Compound, Symmetry, Functional, Remark, Formation energy from the elements [eV atom⁻¹]
RbCdSbCl6, P312, BLYP, doubtful: it includes the strain energy of another functional's geometry, -1.43
La2PdAl, P4/mmm, PBEsol, -, -0.45